{"formula": "non-crystalline InGaZnO4", "case": "In atom (neighbours O at 2.08, 2.19, 2.21, 2.22 and 2.42 Å; nearest metal Zn at 2.95 Å; 2.14 Å from the defect) with the most spin in its sphere at an O vacancy (charge +1; the missing O was bonded to 1 In and 3 Zn; nearest metals Zn at 1.9 Å, Zn at 2.1 Å, In at 2.1 Å, Zn at 2.5 Å and Ga at 3.3 Å)", "xc": "r²SCAN", "remark": "not checked against measurements; a learned potential made the glass; it may ionize in a larger cell; this method's Ga and In couplings were 30 to 70% too small in two measured radicals; the isotropic part lacks core polarization; this form is never the stable one in HSE06", "isotropic hyperfine interaction with the indium-115 nucleus [MHz]": 2268, "principal value of A(¹¹⁵In) with the smallest magnitude [MHz]": 2222, "principal hyperfine parameter Aii of ¹¹⁵In (second largest in magnitude) [MHz]": 2225, "largest-magnitude eigenvalue of the In-115 hyperfine matrix [MHz]": 2356}